Crystal & Space group & Case & Method & Result \\
\hline
Au4 Pt1 & I4/m & - & DFT (r2SCAN) & lattice parameter along the a axis 6.440 Å; unit-cell parameter c 4.103 Å; mass density 19.18 g cm⁻³; mean nearest-neighbour distance 2.871 Å; shortest interatomic distance d$_{min}$ 2.869 Å \\
Ag1 Au1 Pd1 & - & (100) film, about 9 Å thick (on the ordered crystal's own axes) & TASK & calculated energy band gap 0.00 eV \\